Calculated properties

compound & symmetry & case & method & result \\
\hline
La3MgO & Pm-3m & temperature: 1200 & PET-MAD, by classical dynamics & mean linear thermal expansion coefficient from 300 to 1200 K by molecular dynamics with a universal interatomic potential 15.4 ×10⁻⁶ K⁻¹ \\
YRu2B2 & Fddd & temperature: 1200 & PET-MAD, by classical dynamics & mean linear thermal expansion coefficient from 300 to 1200 K by molecular dynamics with a universal interatomic potential 7.9 ×10⁻⁶ K⁻¹ \\
CrB-type NbB & Cmcm & temperature: 1200 & PET-MAD & mean linear thermal expansion coefficient from 300 to 1200 K by molecular dynamics with a universal interatomic potential 7.4 ×10⁻⁶ K⁻¹; difference between the highest and lowest axial thermal expansion coefficients over 300–1200 K from molecular dynamics with a universal machine-learning potential 3.2 ×10⁻⁶ K⁻¹ \\